Compound, System, Method, Breaking Ge–Cl bond length [Å], Ge-Cl Mayer bond order (breaking bond), Breaking H–H bond length [Å], MBO of the breaking H–H bond, d(Ge–H) of the forming bond [Å], Ge–H Mayer bond order (forming bond)
the transition state of the gas-phase protolysis GeH2Cl2 + H2 → GeH3Cl + HCl, singlet path, ωB97X-D3(BJ), 2.55, 0.53, 0.90, 0.49, 1.78, 0.40